sublimation 1/2 Zr2(C6H15NSi)2(NMe2)4(s) → ZrC10H27N3Si(g) (C6H15NSi has SMILES CC(C)(C)[Si](C)(C)[N-2]), molecular crystal, sp. gr. P21/c, Z(primitive) = 2
functional: rev-vdW-DF2
remark: this method missed its lab check on differences between like compounds
ZPE(gas) − ZPE(crystal): -2.3 kJ/mol

process 2 CrO2F2(cr) → Cr2F4O4(g), layered P21/c phase, primitive cell with Z = 4
functional: rev-vdW-DF2
remark: this method missed its lab check on differences between like compounds; the volume may be wrong, to judge by measurements; the crystal's bond lengths may be wrong, to judge by measurements
ZPE(gas) − ZPE(crystal): -2.3 kJ/mol

solid Co(C9H15O2)3 (C9H15O2 has SMILES CCCCC(C(C)=O)=C(C)[O-]), molecular crystal, sp. gr. P-1, Z(primitive) = 2
functional: rev-vdW-DF2
remark: this method missed its lab check on differences between like compounds
ZPE(gas) − ZPE(crystal): -6.8 kJ/mol

solid C5H10Si (SMILES C#C[Si](C)(C)C), molecular crystal, space group P21, 6 formula units per primitive cell
functional: rev-vdW-DF2
remark: this method missed its lab check on differences between like compounds
ZPE(gas) − ZPE(crystal): -2.1 kJ/mol

solid Al(C2H6Se)Cl3 (C2H6Se has SMILES C[Se]C), molecular crystal, space group Pbcm, 4 formula units per primitive cell
functional: rev-vdW-DF2
remark: this method missed its lab check on differences between like compounds
ZPE(gas) − ZPE(crystal): -3.7 kJ/mol

solid W(C5H5)(CF3)(CO)3 (CF3 has SMILES F[C-](F)F), molecular crystal, space group P1, 1 formula unit per primitive cell, hypothetical packing copied from the Mo analogue
functional: rev-vdW-DF2
remark: this method missed its lab check on differences between like compounds
ZPE(gas) − ZPE(crystal): -2.4 kJ/mol

solid Zn(tmeda)(C8H4F3O2S)2 (C8H4F3O2S has SMILES O=C(C=C([O-])C(F)(F)F)c1cccs1), molecular crystal, sp. gr. P21/c, Z(primitive) = 4
functional: rev-vdW-DF2
remark: this method missed its lab check on differences between like compounds
ZPE(gas) − ZPE(crystal): -3.9 kJ/mol

solid C2H4Cl6Si2 (SMILES Cl[Si](Cl)(Cl)CC[Si](Cl)(Cl)Cl), molecular crystal, sp. gr. P21/c, Z(primitive) = 2
functional: rev-vdW-DF2
remark: this method missed its lab check on differences between like compounds
ZPE(gas) − ZPE(crystal): -1.6 kJ/mol

the sublimation ZnCl2(s) → ZnCl2(g), framework structure, space group P21/c, 12 formula units per primitive cell
functional: rev-vdW-DF2
remark: this method missed its lab check on differences between like compounds
ZPE(gas) − ZPE(crystal): -2.4 kJ/mol

sublimation 1/2 Al2(dmae)2Cl4(s) → AlC4Cl2H10NO(g), hypothetical molecular crystal isostructural with its gallium counterpart, space group P21/c, 2 formula units per primitive cell
functional: rev-vdW-DF2
remark: this method missed its lab check on differences between like compounds
ZPE(gas) − ZPE(crystal): -5.5 kJ/mol

GeCl4(cr), molecular crystal, sp. gr. P21/c, Z(primitive) = 4
functional: rev-vdW-DF2
remark: this method missed its lab check on differences between like compounds
ZPE(gas) − ZPE(crystal): -1.7 kJ/mol

solid Ti(C5H4SiMe3)(C7H7) (C5H4SiMe3 has SMILES C[Si](C)(C)c1cc[cH-]c1, C7H7 has SMILES C1=CC=C[CH-]C=C1), hypothetical molecular crystal isostructural with its zirconium counterpart, space group P21/c, 4 formula units per primitive cell
functional: rev-vdW-DF2
remark: this method missed its lab check on differences between like compounds
ZPE(gas) − ZPE(crystal): -3.8 kJ/mol

solid Zr(C7H7)(C5H5) (C7H7 has SMILES C1=CC=C[CH-]C=C1), 4 formula units per primitive unit cell of the Pnma molecular crystal
functional: rev-vdW-DF2
remark: this method missed its lab check on differences between like compounds
ZPE(gas) − ZPE(crystal): -3.2 kJ/mol

sublimation 1/2 Ga2(C2H7N2)2(Me)4(s) → GaC4H13N2(g) (C2H7N2 has SMILES CN(C)[NH-]), 1 formula unit per primitive cell of the P-1 molecular crystal
functional: rev-vdW-DF2
remark: this method missed its lab check on differences between like compounds
ZPE(gas) − ZPE(crystal): -8.0 kJ/mol

solid Al(C2H6Te)Br3 (C2H6Te has SMILES C[Te]C), molecular crystal, space group Pbcm, 4 formula units per primitive cell
functional: rev-vdW-DF2
remark: this method missed its lab check on differences between like compounds
ZPE(gas) − ZPE(crystal): -2.7 kJ/mol

solid BCl3, molecular crystal, space group P63/m, 2 formula units per primitive cell
functional: rev-vdW-DF2
remark: this method missed its lab check on differences between like compounds
ZPE(gas) − ZPE(crystal): -1.8 kJ/mol

solid Al(C3H9As)Br3 (C3H9As has SMILES C[As](C)C), hypothetical molecular crystal isostructural with its gallium counterpart, space group P21/m, 2 formula units per primitive cell
functional: rev-vdW-DF2
remark: this method missed its lab check on differences between like compounds
ZPE(gas) − ZPE(crystal): -2.1 kJ/mol

solid C4H9F3Ge (SMILES [CH3][Ge]([CH3])([CH3])[C](F)(F)F), hypothetical molecular crystal isostructural with its silicon counterpart, space group P21/m, 2 formula units per primitive cell
functional: rev-vdW-DF2
remark: this method missed its lab check on differences between like compounds
ZPE(gas) − ZPE(crystal): -2.8 kJ/mol

solid C2H8Br2Si2 (SMILES Br[SiH2]CC[SiH2]Br), molecular crystal, space group Pbca, 4 formula units per primitive cell
functional: rev-vdW-DF2
remark: this method missed its lab check on differences between like compounds
ZPE(gas) − ZPE(crystal): -2.3 kJ/mol

sublimation Al3(NMe2)3H6(s) → Al3(NMe2)3H6(g), molecular crystal, sp. gr. P21/c, Z(primitive) = 4
functional: rev-vdW-DF2
remark: this method missed its lab check on differences between like compounds
ZPE(gas) − ZPE(crystal): -1.7 kJ/mol

the sublimation Ga2(C5H10N)2H4(s) → Ga2(C5H10N)2H4(g) (C5H10N has SMILES C1CC[N-]CC1), molecular crystal, space group P21/c, 2 formula units per primitive cell
functional: rev-vdW-DF2
remark: this method missed its lab check on differences between like compounds
ZPE(gas) − ZPE(crystal): -2.4 kJ/mol

sublimation Hf2(NMe2)8(s) → Hf2(NMe2)8(g), molecular crystal, sp. gr. C2/c, Z(primitive) = 2
functional: rev-vdW-DF2
remark: this method missed its lab check on differences between like compounds
ZPE(gas) − ZPE(crystal): -2.0 kJ/mol

solid MoF6, molecular crystal, space group Pnma, 4 formula units per primitive cell
functional: rev-vdW-DF2
remark: this method missed its lab check on differences between like compounds; the volume may be wrong, to judge by measurements
ZPE(gas) − ZPE(crystal): -2.3 kJ/mol

sublimation Ga2(NHtBu)2Cl4(s) → Ga2(NHtBu)2Cl4(g), molecular crystal, sp. gr. P21/c, Z(primitive) = 2
functional: rev-vdW-DF2
remark: this method missed its lab check on differences between like compounds
ZPE(gas) − ZPE(crystal): -1.7 kJ/mol